Formula  System  Functional  Remark  log10 of the rate constant from the adsorbed state in s⁻¹ at 250 °C
bare W(110)  reaction Si(OH)(OtBu)3 → Si(OtBu)3* + OH* (Si(OH)(OtBu)3 = tris(tert-butoxy)(hydroxy)silane) at a full inhibitor layer of aniline (bound by aniline → C6H6N* + ½ H2; 2.7 per nm²), 1.48 nm² cell, gas at 10 Pa  transition-state theory on optB88-vdW//r²SCAN+rVV10  not checked against measurements; from a constrained structure, not a true saddle; with estimated vibrations  -3.7